Computed values

* van der Waals heterostructure of monolayer GaS on polar monolayer Ga2S3 (α-In2Se3 structure), 1×1-on-1×1 interface, polar layer strained to the common lattice, its dipole oriented away from the GaS adjoining its hexacoordinate side: rev-vdW-DF2 with spin-orbit coupling (remark: not checked against measurements) calculated band gap 1.17 eV
* amorphous 1:3:2 indium-gallium-zinc oxide, Ga atom (bonded to 5 O; 3.94 Å from the defect) at an O vacancy holding one H (charge -1; as H on metal; the missing O was bonded to 2 In, 1 Ga and 1 Zn; nearest metals Ga at 1.8 Å, In at 1.9 Å, Zn at 2.6 Å, In at 3.0 Å and Ga at 3.6 Å): HSE06 on r²SCAN geometries (remark: such values missed their lab check; a learned potential made the glass; it may ionize in a larger cell; metals trap two of the electrons, and in HSE06 such forms are almost never as stable as charge +1) quadrupole coupling C_Q of ⁷¹Ga 10.5 MHz
* Al3Ti (I4/mmm), (211) surface, outer planes as cut: Ti/Al/Al/Al at depths of 0.0/0.4/0.8/1.3 Å, axes: 3.8 × 3.8 × 8.6 Å: r²SCAN+rVV10//rev-vdW-DF2 (remark: not checked against measurements) work function 3.72 eV
* isolated Mo adatom on Ta(110) with 25% W in the top layer: r²SCAN+rVV10 (remark: not checked against measurements; the added element's arrangement is assumed) hopping diffusion barrier in the easiest direction 1.220 eV
* gaseous InH3(OMe2), name: (dimethyl ether)trihydridoindium: ωB97M-V without VV10//ωB97X-D3(BJ) (remark: not checked against measurements) mean static electronic polarizability 11.0 Å³
* loss of one H atom from adsorbed RuO(OH) to the Ru(10-11) surface, leaving RuO2* and H*: harmonic transition-state theory on r²SCAN+rVV10//rev-vdW-DF2 (remark: the same calculation in rev-vdW-DF2 missed its lab check on barriers) log10 of the forward rate constant in s⁻¹ (200 °C) 4.5, log10 of the forward rate constant in s⁻¹ (300 °C) 6.0, log10 of the forward rate constant in s⁻¹ (400 °C) 7.1, log10 of the backward rate constant in s⁻¹ (300 °C, per site at unit coverages) 1.6
* aqueous-phase conversion of [SnCl(H2O)5]³⁺ to [SnCl2(H2O)4]²⁺ by coordination of Cl⁻ and loss of H2O: ωB97M-V/SMD//B3LYP-D4 with no outer waters (remark: this method missed its lab check; the method's mean absolute error on like measurements is 8.1 log units) log10 of the binding constant at 25 °C 18.4, standard Gibbs energy of reaction at 25 °C -105.1 kJ/mol
* amorphous 1:2:1 indium-gallium-zinc oxide, O atom (bonded to 2 In and 2 Zn; 3.38 Å from the defect) at an O vacancy holding one H (charge -1; as H on metal; the missing O was bonded to 1 In, 2 Ga and 1 Zn; nearest metals Ga at 1.8 Å, In at 2.0 Å, In at 2.2 Å, Zn at 2.5 Å and In at 3.2 Å): DFT-r2SCAN (remark: such values missed their lab check; a learned potential made the glass; the structure isn't a minimum in HSE06; metals trap two of the electrons, and in HSE06 such forms are almost never as stable as charge +1; the sign means little, as η is near 1) quadrupole coupling C_Q of ¹⁷O -1.78 MHz, field-gradient asymmetry η 0.96